Calculated properties

PH adsorbed on the Ru (0001) facet
functional: optB88-vdW//rev-vdW-DF2
remark: the same calculation in rev-vdW-DF2 missed its lab check
ΔEf [PH3(g)/H2(g) reference]: -2.16 eV